Calculated properties

DFT (PBE) gives ScAl₃O₆ in R3, No. 146 a volume of 9.5 Å^3/atom.

PET-OMAD-S (machine-learned potential) predicts that InB₂N₃ in Cmc2₁, No. 36 has a volume of 8.3 Å^3/atom.